Calculated properties

gas-phase dissociative electron attachment e⁻ + HCOOMe → OCH3 + HCO⁻, parent molecule: methyl formate; PBE0-D3(BJ)//ωB97X-D3(BJ) (remark: not checked against measurements); thermochemical onset at 0 K 3.92 eV
monoclinic HfO2 (space group P21/c), Nb on Hf's site next to a vacancy of O, on the O site with 3 Hf neighbours at a mean 2.08 Å, net spin 1 μB at charge +2 and 0 μB at charge +1; DFT-HSE06; double donor level (+1/+2) above E$_v$ 3.53 eV; double donor level (+1/+2) below E$_c$ 2.19 eV
CH$_3$NC(CH$_3$)NCO* on Cu(111); r2SCAN+rVV10//rev-vdW-DF2 (remark: the same calculation in rev-vdW-DF2 missed its lab check on binding energies); G$_{ads}$ (harmonic), 10 Pa, 200 °C -0.26 eV; G$_{ads}$ (harmonic), 10 Pa, 300 °C 0.03 eV; G$_{ads}$ (harmonic), 10 Pa, 400 °C 0.31 eV
amorphous SiO2 with 4.1 OH per nm², reaction OH* + BuPO3H2 → O2P(OH)Bu* + H2O (BuPO3H2 = butylphosphonic acid), 1.45 nm² cell; ωB97M-V//r2SCAN+rVV10 (remark: not checked against measurements; one patch of a glass that a learned potential made; the slab has a lower form); final-state energy with products adsorbed, relative to reactants at infinite separation -1.29 eV; energy of the separated products relative to the separated reactants -0.88 eV; energy cost of desorbing the volatile by-product 0.41 eV
amorphous oxide of In and Zn in the atomic ratio 2:1, In atom (bonded to 4 O and 1 H; to 5 O without the defect; 1.82 Å from the defect) at interstitial H (charge -1; as H on metal; nearest metals Zn at 1.7 Å, In at 1.8 Å, Zn at 3.0 Å, In at 3.2 Å and In at 3.3 Å); DFT-r2SCAN (remark: not checked against measurements; a learned potential made the glass; usually not the lowest form at this charge; without the cell's charged background, about 0.2 eV higher per unit of positive charge; with the core hole its sign may differ); In 1s binding energy shift in the initial-state approximation, relative to the In mean in the pristine film 0.46 eV; initial-state In 1s core-level shift (CLS) from the same atom's binding energy in the pristine structure -0.02 eV
Rh(acac)(cod) adsorbed on Rh(111), acac: acetylacetonate, cod: 1,5-cyclooctadiene; rev-vdW-DF2 (remark: this method missed its lab check); E$_{ads}$ (negative if bound) -2.69 eV; E$_f$ (vs. Rh(s), CH$_4$(g), H$_2$O(g), H$_2$(g)) 10.86 eV
low-density a-InGaZnO$_4$ (ρ = 5.24 g/cm³), O atom (neighbours Ga at 1.83 Å (which has 4 O), Ga at 1.89 Å (4 O), Zn at 1.94 Å (4 O)), defect-free, quenched sample 4, 1 eV broadening, energy scale calibrated to ZnO's measured peak; r2SCAN with a full core hole (remark: not checked against measurements; a learned potential made the glass); σ$_{abs}$ at the only O K-edge peak 1.12 Mb
amorphous TiO2 with 4.1 OH per nm², reaction O-H* + MoO2Cl2 → O-MoO2Cl* + HCl at a full inhibitor layer of (dimethylamino)trimethylsilane (bound by SiMe3(NMe2) + H* → SiC3H9* + C2H7N; 3.4 per nm²), less one molecule per cell,, 1.46 nm² cell, gas at 10 Pa; transition-state theory on rev-vdW-DF2//r2SCAN+rVV10 (remark: not checked against measurements; one patch of a glass that a learned potential made; with estimated vibrations); log₁₀ of the net reaction rate per surface site (s⁻¹) at 250 °C, side reactions ignored -1.5; log₁₀ of the net reaction rate per surface site (s⁻¹) at 400 °C, side reactions ignored -1.5; log₁₀ of the net reaction rate per surface site (s⁻¹) at 550 °C, side reactions ignored -1.5
organosilicate glass (SiCOH) with 25% of the bridging O atoms replaced by CH$_2$ (Si$_{32}$C$_{16}$O$_{48}$H$_{32}$ supercell), reaction Si-C + H2O → Si-OH + H-C of one molecule with one Si-C bond, at one 1.87 Å bond picked as typical, with the attacked Si bonded to 2 O and 2 C, and the leaving C to 2 H and 2 Si at angles of 108°, 108° and 120° to the bond, in the product; r2SCAN+rVV10 (remark: the glass is a bond-switching model); distance of the departing carbon atom from the attacked silicon atom 3.33 Å; distance between the attacked Si and the O of the molecule 1.65 Å; separation of the migrating hydrogen from the molecule-derived oxygen 2.47 Å; C(leaving)–H(transferred) distance 1.09 Å
hexagonal La$_2$O$_3$ (space group P$\bar{3}$m1), ruthenium interstitial ($\mathrm{Ru_{i}}$), with the pure elements as reservoirs; rev-vdW-DF2 with HSE06 band edges (remark: a lower state may be missing; not checked against measurements); ΔH$_f$ (E$_F$ = E$_{VBM}$ + E$_g$/2) 3.50 eV; defect charge state q (E$_F$ at midgap) 2 e
gaseous GeMeF2⁺, singlet, cation of: difluoro(methyl)germanium; ωB97X-D3(BJ); internuclear separation R(Ge–C) 1.901 Å; distance from central Ge to ligand F 1.671 Å; θ$_{min}$(C–Ge–F) 125 degrees; maximum C-Ge-F angle 126 degrees; bond angle ∠(F–Ge–F) 109 degrees
zircon (ZrSiO$_4$), copper interstitial ($\mathrm{Cu_{i}}$), in the lowest form on its migration path; DFT-r2SCAN (remark: not checked against measurements); charge-state +1 relaxation volume, Fermi level pinned to the valence band edge 7.8 Å³; relaxation volume in charge state +1 with the Fermi level at the conduction band minimum 12.3 Å³
NH$_3$_ads → NH$_2$_ads + H_ads on aluminum-terminated Al$_3$Ti(110); harmonic transition-state theory on rev-vdW-DF2 (remark: this method missed its lab check on barriers); log10(k$_f$/s⁻¹) at 200 °C 2.0; log10(k$_f$/s⁻¹) at 300 °C 3.8; log10(k$_f$/s⁻¹) at 400 °C 5.0; lg(k$_{rev}$/s⁻¹) at 300 °C, site-normalised, unit coverages 0.8; common logarithm of the reaction probability per molecule striking the surface from the gas at 300 °C -4.5
Ti(HN(CH$_3$)$_2$)(NH$_2$)/TiN(100) (N/Ti-terminated); RPBE//rev-vdW-DF2 (remark: the same calculation in rev-vdW-DF2 missed its lab check); E$_f$ (vs. Ti(s), CH$_4$(g), NH$_3$(g), H$_2$(g)) 2.50 eV
amorphous Ga-Zn oxide (Ga:Zn = 1:5), O atom (neighbours Zn at 1.94 Å (which has 4 O), Zn at 1.97 Å (3 O), Zn at 2.04 Å (4 O), Zn at 2.06 Å (4 O); 3.19 Å from the defect) at an O vacancy holding one H (charge 0; as H on metal; the missing O was bonded to 4 Zn; nearest metals Zn at 1.9 Å, Zn at 1.9 Å, Zn at 1.9 Å, Zn at 2.7 Å and Zn at 2.9 Å); DFT-r2SCAN (remark: a learned potential made the glass; it may ionize in a larger cell; this form is never the stable one in HSE06); s-channel spin population in the atom's projector augmented-wave sphere 0.005 electrons; p-orbital spin population in the atom's PAW sphere 0.039 electrons
amorphous HfO2 on amorphous In3GaZn2O8, Hf atom (bonded to 5 O at 1.92 to 2.14 Å; 4.0 Å into the amorphous HfO2 from the interface) in a stack; PBEsol ΔSCF on HSE06 geometries (remark: atoms' shifts narrowly missed their lab check; one small model of the interface; the frozen core made Hf's shifts 21% too large in test molecules); Hf 4f core-level shift with respect to the mean binding energy in the a-HfO$_2$ interior -0.20 eV; Hf 4f BE shift due to initial-state effects, relative to the average BE inside the a-HfO$_2$ layer -0.32 eV; Hf 4f binding-energy shift due to final-state effects (reference: average line inside the amorphous HfO$_2$ film) 0.12 eV
the gas-phase reaction SiH3Cl → SiH2 + HCl; CCSD(T)//ωB97M-V (remark: not checked against measurements; the saddle lies below the separated products); enthalpy of activation at 298 K (one step) 306.3 kJ/mol
reaction MoO$_2$Br$_2$(g) → MoOBr$_2$(g) + O(g); B2GP-PLYP-D3(BJ)//ωB97X-D3(BJ) (remark: not checked against measurements); BDE at 0 K 6.41 eV
gaseous Rh(PMe3)⁻, singlet, anion of: (trimethylphosphine)rhodium; r2SCAN-D4//ωB97X-D3(BJ) (remark: more diffuse functions might bind the anion more; the ion is at best metastable); singlet-to-triplet electronic energy change 0.33 eV
bare tantalum(110), butanethiol adsorbed, 1.23 nm² cell; RPBE//r2SCAN+rVV10 (remark: not checked against measurements); adsorption energy for molecular (undissociated) adsorption, negative if favorable -0.79 eV
gas-phase DEA pathway of CuF(OH) with CuF⁻ as the ionic fragment and OH as the neutral fragment; CCSD(T)//ωB97X-D3(BJ) (remark: not checked against measurements); thermochemical onset at 0 K 1.58 eV
wurtzite GaN with Zn on 8.33% of the cation sites and Si on 8.33% of the cation sites, stress-free, one quasi-random Ga40Zn4Si4N48 cell; DFT-PBEsol (remark: not checked against measurements); a-axis length 3.168 Å; lattice constant c 5.168 Å
the gas-phase reaction SbCl2(NHtBu) → SbCl2 + NHtBu; r2SCAN-D4//PBE0-D3(BJ) (remark: not checked against measurements); bond dissociation enthalpy (BDE) at 298 K 245.6 kJ/mol
B–Al pair (neutral atoms, isolated), lowest electronic state found, relative to the separate atoms; scalar-relativistic r2SCAN (remark: not checked against measurements); interaction energy ΔE$_{int}$ at 0.3 Å 745.9 eV; interaction energy ΔE$_{int}$ at 0.35 Å 531.8 eV; interaction energy ΔE$_{int}$ at 0.4 Å 384.2 eV; interaction energy ΔE$_{int}$ at 0.45 Å 281.4 eV; interaction energy ΔE$_{int}$ at 0.5 Å 209.3 eV; interaction energy ΔE$_{int}$ at 0.6 Å 121.5 eV
contact between the (111) face of face-centered cubic rhodium and the (0001) face of NbSi$_2$ in the C40 structure, listed from the bottom up, matched at 3:1 surface cells, strained by up to 1.5%, close-packed rows parallel; LAK + Landauer transport (remark: the same calculation in r2SCAN missed its lab check on sharp joins of pure metals; an idealized interface); specific resistance (resistance × area) 2.91 fΩ m²; 1 − T̄ for electrons incident from the lower Rh (T̄ = mean transmission probability) 90.2 %; mean R for electrons entering the interface from the upper NbSi$_2$ 36.4 %; Landauer conductance divided by cross-sectional area 0.2174 ×10¹⁵ S/m²
antipolar Pbca Hf$_{0.5}$Zr$_{0.5}$O$_2$ co-doped with 6.25% Sc on the cation sublattice and 3.12% F on the anion sublattice, stress-free, one quasi-random Hf15Zr15Sc2O62F2 cell; HSE06 on r2SCAN+rVV10 geometries (remark: not checked against measurements); theoretical bandgap (counting any defect levels) 5.66 eV
gaseous Ti(C5Me5)(OMe)2, name: dimethoxo(pentamethylcyclopentadienyl)titanium; binary-encounter-Bethe (BEB) theory on Hartree-Fock orbitals with an ωB97M-V threshold (remark: not checked against measurements; Hartree-Fock's electronic state may differ from DFT's); peak electron-impact total ionization cross section (TICS) 36.0 Å²; energy of the electron-impact ionisation cross-section maximum 77 eV
non-crystalline In–Ga–Zn oxide with [In]:[Ga]:[Zn] = 2:2:1, O atom (bonded to 1 In, 1 Ga and 1 Zn at 1.82 to 2.20 Å), defect-free, quenched sample 1; DFT-r2SCAN (remark: such values missed their lab check; a learned potential made the glass); ¹⁷O quadrupolar coupling constant C_Q -3.52 MHz; asymmetry η$_Q$ of the quadrupole coupling tensor 0.43
ZrN (space group Fm$\bar{3}$m), freestanding 0.4 nm (111) film, 3 atomic layers, both faces Zr-terminated, 300 K, current along [10-1], by projection on atomic spheres; DFT-r2SCAN (remark: magnetic here, unlike the bulk, perhaps spuriously); proportion of the total ballistic conductance G$_{bal}$ in atomic plane 1 from the top (a plane of zirconium) 47.0 %; proportion of the total ballistic conductance G$_{bal}$ in atomic plane 2 from the top (a plane of nitrogen) 6.0 %
[CeF₇]³⁻ anion in water, capped octahedral, singlet; B3LYP-D4/C-PCM with no outer waters; shortest Ce–F bond length 2.230 Å; largest cerium–fluorine bond distance 2.257 Å
rock salt Al0.67Sc0.33N with O on 6.25% of the anion sites and compensating vacancies on 2.08% of the cation sites, stress-free, one quasi-random Al31Sc16N45O3 cell; DFT-PBEsol (remark: not checked against measurements); a-axis length 4.210 Å
one Au adatom on unsupported monolayer 1H-MoS$_2$ with both S sites of one vertical column occupied by O, where it lands; r2SCAN+rVV10; Bader partial charge of gold 0.04 e; μ_Au (Hirshfeld) 0.57 μ_B; total magnetisation 1 μ_B; nearest-neighbour Au–S distance 2.55 Å